First-principles data

Q: What does r²SCAN+rVV10 give for the reaction NH2N(CH3)2(g) → NH2* + N(CH3)2* (dissociative adsorption; NH2 goes to the Sb atom and N(CH3)2 to the Ga atom) at two bonded surface atoms (bare Ga and bare Sb) on clean GaSb(110) (1.58 nm² cell) (remark: its electronic state is in doubt)?
A: The ZPE contribution to the surface reaction barrier Ea, referenced to the adsorbed reactant is -0.12 eV and the ΔZPE of the transition state relative to the separated reactants is -0.04 eV.

Task: estimate the PBEsol ΔSCF on r²SCAN+rVV10 geometries result for a C atom (in C2H5OZn; bonded to 2 H, O and C) of the adsorbed product of the step O-ZnEt* + N2O → O-Zn(OEt)* + N2 (earlier: ZnEt2 binds at O-H and loses Et as C2H6) on hydroxylated wurtzite ZnO(0001), with 5.6 bridging OH per nm² (coverage 0.92 per nm²) (remark: not checked against measurements; the slab has an unscreened polarization field; the product may have lower forms).
Answer: carbon 1s binding-energy shift relative to gas-phase Zn(C2H5)2 C bonded to 3 H and C -1.16 eV

Q: What does r2SCAN give for C on Al's site next to a vacancy of O in alpha-Al2O3 (R-3c) (net spin 0 μB at charge +3 and 1 μB at charge +2, in a metastable form at charge +3) (remark: one charge is never the lowest (negative U); such energies were too low in their lab check)?
A: The photon energy of vertical emission on electron capture at charge +3, if radiative is 2.63 eV, the vertical electron photoionization energy of the defect in charge state +2 is 6.94 eV, the vertical emission energy for radiative capture of a hole by the defect in charge state +2 is 0.21 eV and the Franck-Condon photoionization energy for hole release from charge +3 is 4.52 eV.

Task: estimate the r²SCAN+rVV10 result for a free-standing (101) film of 8 cation layers cut from polar orthorhombic (Pca21) Hf0.5Zr0.5O2 (polar axis c, Hf and Zr in alternate planes, at +1.5% biaxial strain, with 1 × (OH⁻ added on the positive face and H⁺ added on the negative face) per 38 Å² cell) (remark: not checked against measurements).
Answer: average bond length d_avg of O coordinated to 2 metal atoms at the surface with positive polarization charge 1.98 Å, mean Bader charge of 2-coordinate oxygen at the positively polarised face -1.23 e, average bond length d_avg of O coordinated to 3 metal atoms at the surface with positive polarization charge 2.12 Å, mean Bader charge of 3-coordinate oxygen at the positively polarised face -1.30 e, average length of the bond from OH to its 1 coordinating metal ion at the positive polar termination 1.94 Å and ⟨q_Bader⟩ for OH coordinated by 1 cation on the positive polar face -0.63 e

Q: What does HSE06 ΔSCF on r²SCAN+rVV10 geometries give for a surface F atom (bonded to Hf, and to Al of the adsorbate; 0.1 Å above the adsorbate-free surface's top heavy atom) beside intact adsorbed AlCl3 on fluorinated (1̄11) surface of monoclinic HfO₂ with 18.3 F atoms per nm² (coverage 0.76 per nm²) (remark: its lab check passed, but had no case like this; the surface is metastable, as it has a lower form; a bond of the surface opens)?
A: The F 1s BE (vs. E_vac of the adsorbate-free surface, one-point calibration to experiment) is 693.58 eV.

Q: What does rev-vdW-DF2 give for Cu(CF3C(O)CC(CF3)O)(cod) adsorbed on Al/Cu-terminated η2-CuAl(001) (axes b < c < a) (cod: 1,5-cyclooctadiene) (remark: this method missed its lab check; some starts fell apart, so it may be short-lived)?
A: The formation energy w.r.t. Cu(s) + CH₄(g) + H₂O(g) + HF(g) + H₂(g) is 15.69 eV.

Q: What does r²SCAN+rVV10 give for a 2-atom Ru cluster on Si(111), with one H on each top Si atom (lowest form found, including any reaction with the surface) (remark: this method missed its lab check; an atom lies within the surface; the lowest form lies wholly beneath the top layer; it reacts with the surface, and a lower structure may well be missing)?
A: The −E_form per atom of the adsorbed cluster, relative to isolated adatoms (positive = stable) is 0.32 eV, the formation energy per atom with respect to bulk metal is 1.49 eV and the Eb = (E_slab + n E_atom − E_cluster/slab)/n is 5.18 eV.

Q: What does PBEsol + non-self-consistent spin-orbit coupling on rescaled r²SCAN geometries give for a free-standing (110) slab, 4.01 nm thick, of RuAl (ruthenium monoaluminide) (Pm3̄m) (19 atomic layers, 300 K, current along [1-10]) (remark: not checked against measurements; a slightly lower magnetic state may exist)?
A: The ballistic conductance normalised to width is 47.2 G₀/nm, the Sharvin conductance per unit area is 0.914 ×10¹⁵ S/m², the ballistic conductance per unit area relative to bulk is 0.684 and the bulk-normalized conductivity (CRTA, same τ as bulk) is 0.544.